| Compound | Symmetry | Case | Theory | Remark | Result |
|---|---|---|---|---|---|
| Al3O3N glass | - | reaction Al-N + H2 → Al-H + H-N of one molecule with one Al-N bond, reaction at Al having 2 Al–O and 2 Al–N bonds, cleaving a representative 1.85 Å bond to N that is 4-fold coordinated by Al at 85°, 107° and 125° to the cleaved bond | r2SCAN+rVV10 | a learned potential made the glass | change in zero-point energy on forming the prereaction complex from the gas-phase molecule and the empty glass 0.24 eV |
| Cl-terminated Si(100)-(2×1) (one Cl per dimer atom) | - | etch step (*Si)2(*SiCl)Si• + PF5(g) → (*Si)2(*SiCl)SiF + PF4(g) (the dangling bond taking F from PF5), in-plane cell area of 1.18 nm² | r2SCAN+rVV10 | not checked against measurements | pre-reaction adsorption energy (negative = favorable) -0.23 eV; relative energy of the separated products (separated reactants = 0) -0.18 eV; E(adsorbed products) − E(separated reactants) -0.45 eV; desorption energy of the gas-phase product 0.27 eV |
| α-Ga2O3 (R-3c) with Ce on 1.56% of the Ga sites (6.5×10²⁰ cm⁻³) | - | periodic array of neutral dopants, at the undoped r2SCAN lattice, no spin-orbit coupling | r²SCAN | not checked against measurements; dopant states pin the Fermi level, so the carrier count is an estimate | Ce-projected weight of the conduction-band edge 0.5 %; exchange splitting of the conduction band minimum (minority minus majority spin) 0.003 eV |
| bixbyite indium oxide | - | zirconium replacing indium neighboring the oxygen self-interstitial (Zr_In–O_i), charge 0, spin 1/2, on the In site with 6 O at a mean 2.19 Å, about C1 symmetry, nucleus: In with 6 O at 2.12 to 2.27 Å, 2.59 Å from the atom with the most spin | DD-PBE0 on HSE06 geometries | this charge is never the stable one | site spin magnetisation (Voronoi-cell integration) 0.002 electrons |
| hydroxylated (0001)-oriented α-Al2O3 slab with 5.1 singly coordinated and 5.1 bridging OH groups per nm² | - | C atom (bonded to 2 H, O and C) of intact adsorbed EtOH, adsorbed at an areal density of 0.73/nm² | r2SCAN+rVV10 | a bond of the surface opens | interatomic distance between bonded C and H atoms 1.09 angstrom; interatomic distance between bonded C and O atoms 1.45 angstrom; bonded C–C distance 1.51 angstrom; perpendicular height above the outermost heavy atom of the adsorbate-free substrate 1.2 angstrom |
| cation-codoped polar orthorhombic ZrO2 containing La (3.12% of cation sites) and V (3.12% of cation sites) | - | zero pressure, one Zr30LaVO64 SQS | r²SCAN | not checked against measurements | unit-cell dimension a 5.327 angstrom; unit-cell parameter b 5.086 angstrom; cell parameter c 5.115 angstrom |
| gallium phosphide | F-43m | knocked-on phosphorus atom, single 13.1 eV recoil event, 4 Ga nearest neighbours, 144-atom supercell at 0 K, initial velocity ~3° from [100] and 52° from the vector to one of those neighbours, aimed to miss the Ga atom 4.2 Å ahead by 1.8 Å | r2SCAN molecular dynamics | - | kinetic energy of the primary knock-on atom at 3.76 fs 12.38 eV; kinetic energy of the primary knock-on atom at 5.04 fs 11.85 eV; kinetic energy of the primary knock-on atom at 7.69 fs 10.47 eV; kinetic energy of the primary knock-on atom at 12.04 fs 8.13 eV; kinetic energy of the primary knock-on atom at 17.01 fs 6.22 eV; kinetic energy of the primary knock-on atom at 26.73 fs 4.54 eV |
| fragmentation of surface-bound Al(CH3)2Cl into Al(CH3)Cl and CH3 adsorbates on Al-terminated Al3Ti(110) after preadsorption of 17.9 × 10¹⁴ Ti atoms/cm² | - | A = 1.4 nm² | rev-vdW-DF2 | the surface itself rearranges; the program warned about an electronic state; the layer rearranges into a lower form than its reference | Al-C bond length in the transition state (breaking bond) 2.55 angstrom; absolute value of the transition-state imaginary frequency, frozen slab 13 cm⁻¹; ZPE(TS) − ZPE(reactant state) -0.05 eV |